Simulation summary

Crystal; System; Functional; Remark; Result
β-Si3N4; O-O pair (O(N)–O(i)), charge 0, spin 1/2, on the N site with 3 Si at a mean 1.73 Å, about Cs symmetry, nucleus: N with 3 Si at 1.71 to 1.74 Å, 2.58 Å from the atom with the most spin; DD-PBE0 on HSE06 geometries; -; "¹⁴N isotropic hyperfine coupling constant 0.72 MHz; nitrogen-14 anisotropic hyperfine parameter (A∥ − a)/2 2.52 MHz; quadrupolar coupling constant C_Q for nitrogen-14 -2.04 MHz; N↑ − N↓ in the atom's Voronoi cell 0.039 electrons"
amorphous SiO2 with 4.1 OH per nm², carrying the product of O-H* + Ru(tmm)(CO)3 → O-Ru(CO)3(tmm·H)*; reaction Ru(CO)3(tmm·H)* + H2 → Ru(CO)2(tmm·H)(H2)* + CO, 1.45 nm² cell; r2SCAN+rVV10; "one patch of a glass that a learned potential made; the slab has a lower form"; "Ru–H separation at the saddle point for the bond that forms 3.18 Å; Ru–C separation at the saddle point for the bond that breaks 3.47 Å; lower bound on the imaginary frequency of the transition state 95 cm⁻¹"